Q: What does r2SCAN meta-GGA give for Mn₄FeSi₃ in P-31m, No. 162?
A: The formation energy of the most stable exchange antisite pair is 0.16 eV.

Q: What does r2SCAN+rVV10 give for Y₂Te₅ in Cmcm, No. 63?
A: The net magnetic moment μ is 0.00 Bohr magnetons per atom.

Q: What does r2SCAN meta-GGA give for the (10-11) facet of Pt₃Be₂ in P-3m1, No. 164?
A: The vacuum work function is 5.18 eV.

Task: estimate the DD-RSH-CAM with spin-orbit coupling result for Ga₂GeSe in I-42d, No. 122.
Answer: calculated smallest vertical gap relative to the band gap E_g, both from DD-RSH-CAM 0.00 eV